When the ordered Si0.5Ge0.5(100) surface (C2) (3.5 Å film, hydrogen-capped) is calculated with r2SCAN meta-GGA, the ionization potential is 6.13 eV. We ran GGA-PBEsol on LaZrAs (P4/nmm) and found that its lowest optical phonon at the zone centre (negative if imaginary) is 83.72 cm⁻¹. When AgYBaSSe2 (Cmcm) is calculated with MS0 (remark: doubtful: it includes the strain energy of another functional's geometry), the formation energy is -1.75 eV per atom. When Pb3Au (I-42m) is calculated with r2SCAN meta-GGA, the lattice constant a is 12.12 Å and the lattice constant c is 5.994 Å. In experiments on it, a = 11.958, c = 5.878 Å (tetragonal, diffraction). We ran GGA-PBEsol on a (101)-oriented slab of Ga2PdSc3 (about 9 Å thick ({310} on the underlying cubic axes), with Al for the outermost Ga) and found that its work function is 3.52 eV. When C14 Laves phase Cd2Ca is calculated with DFT-LDA, the density of states within about 0.4 eV of the Fermi level is 0.511 states/eV per atom. When TcF2Cl2 (Cmmm) is calculated with r2SCAN+SOC, the density of states within about 0.4 eV of the Fermi level is 0.816 states/eV per atom. We ran GGA-PBEsol on the (110) surface of La2AuGe (Fm-3m) (10.5 Å film) and found that its surface energy is 0.79 J/m². When the AlVO3(100) surface (P21/m) (19.6 Å film) is calculated with r2SCAN meta-GGA (remark: not the ground state), the surface energy is 1.62 J/m². When Ga2Ag2GeO6 (C2/m) is calculated with r2SCAN meta-GGA, the volume is 12.7 Å³ per atom. When the Al2ScSi(100) surface (I-4m2) (5.8 Å film) is calculated with GGA-PBEsol, the work function is 3.85 eV. We ran HSE12s on the Ni2Zr2Sc(100) surface (P4/mbm) (10.9 Å film) and found that its density of states within about 0.2 eV of the Fermi level is 0.602 states/eV per atom. When PtTe5 (P2/m) is calculated with GGA-PBEsol, the volume is 28.2 Å³ per atom. We ran r2SCAN meta-GGA on a neutral Zn-on-Co antisite defect in SnZnCoO4 (Imma) (28-atom cell) and found that its density of states within about 0.4 eV of the Fermi level is 0.098 states/eV per atom, its spin polarisation near the Fermi level is -94.22 %, its net spin moment of the cell is 9 μB and its largest spin moment on one atom is 2.624 μB. We ran r2SCAN+rVV10 on Si substituting for Al in full-Heusler AlFeCo2 (1 in 8) (remark: doubtful) and found that its density of states within about 0.4 eV of the Fermi level is 0.273 states/eV per atom and its spin polarisation near the Fermi level is 31.19 %. When the Ti2Te3(100) surface (C2/m) (6.0 Å film) is calculated with HISS (remark: doubtful: it includes the strain energy of another functional's geometry), the surface energy is 0.03 J/m². We ran r2SCAN meta-GGA on the NbTa2O6(101) surface (P42/mnm) (8.6 Å film) and found that its surface energy is 1.83 J/m². When a (110)-oriented slab of ZnCd2Se3 (about 8 Å thick ({21-30} on the underlying hexagonal axes)) is calculated with vdW-DF2, the electron affinity is 4.58 eV. When Co5FeB2 (P21) is calculated with PET-OMat-S (machine-learned potential), the formation energy is -0.19 eV per atom. We ran PBEsol+DMFT on the AlFe2(0001) surface (P-3m1) (7.6 Å film) and found that its largest lasting moment of a d shell in the paramagnet is 2.261 μB and its largest instantaneous moment of a d shell is 2.509 μB. We ran r2SCAN meta-GGA on GaCoFe (I4mm) (remark: doubtful) and found that its formation energy is -0.12 eV per atom. We ran optB86b-vdW on a neutral P interstitial in ZnP2O4H4 (Pmma) (44-atom cell, from the pure elements) (remark: doubtful: it includes the strain energy of another functional's geometry) and found that its formation energy is 1.53 eV. We ran HSE06 hybrid DFT on a (100)-oriented slab of PdZr2H2 (about 8 Å thick, with F for the outermost H) and found that its work function is 3.52 eV. When the (010) surface of wolframite-type ScNbO4 (P2/c) (11.3 Å film) is calculated with GGA-PBEsol, the ionization potential is 7.08 eV.